DFT results

r²SCAN with HSE06 band edges gives interstitial S in Sr3B2S6 in C2/c (remark: further charges may be stable) a transition level ε(0/2−) measured from the VBM of 1.79 eV and a transition level ε(0/2−) measured down from the CBM of 1.51 eV.
DFT-HSE06 predicts that S vacancy in Hg3ZnS4 in P-43m (remark: further charges may be stable) has a transition level ε(2+/0) measured from the VBM of 0.95 eV and a transition level ε(2+/0) measured down from the CBM of 0.10 eV.